Computed values

Calculations on an ordered monolayer of the thiol C11H24S (R-SH → RS* + ½ H2, R = undecyl) on bare Cu(111) (4.55 molecules per nm², 1 per cell) with BEEF-vdW on rev-vdW-DF2 geometries (remark: not checked against measurements) yield a WF of the uncoated surface of 4.98 eV.